silanol-terminated SiO₂ (α-cristobalite, (101) face) with 4.9 single ≡Si–OH sites per nm², C atom (in C4H15HfN2O3Si; bonded to 3 H and N; C-N 1.47 Å; one of 3 alike) of the adsorbed product of the step Hf-O-H* + SiH(NMe2)3 → Hf-O-SiH(NMe2)2* + HNMe2 (earlier: HfCl4 binds at O-H and loses Cl as HCl, then H2O replaces the grafted group's Cl with OH, releasing HCl (three times)), coverage 0.61 per nm²
functional: PBEsol ΔSCF on r²SCAN+rVV10 geometries
remark: not checked against measurements; the product may have lower forms
core-level C 1s binding-energy shift (relative to C bonded to 3 H and N in gaseous SiH(NMe2)3): 0.59 eV